We ran transition-state theory on ωB97M-V//r²SCAN+rVV10 on the reaction O-VO(OiPr)2* → O-VO(OH)(OiPr)* + MeCH=CH2 (alkene elimination; following O-H* + VO(OiPr)3 → O-VO(OiPr)2* + iPrOH; the grafted V is bonded to one O of the surface) on hydroxylated (101) surface of α-cristobalite SiO2, 4.9 OH nm⁻², all single silanols (1.63 nm² simulation cell) (remark: not checked against measurements) and found that its lg(k/s⁻¹) at 100 °C is -10.3, its lg(k/s⁻¹) at 200 °C is -5.2, its lg(k/s⁻¹) at 300 °C is -1.9 and its lg(k/s⁻¹) at 400 °C is 0.4.